Computed values

Q: What does r2SCAN+SOC give for CaYPd6Au4 (Immm) (remark: doubtful: the cell and its end members may not have kept one structure)?
A: The alloy formation enthalpy from the P6/mmm parent compounds CaPd3Au2 and YPd3Au2 is -2.668 meV per atom.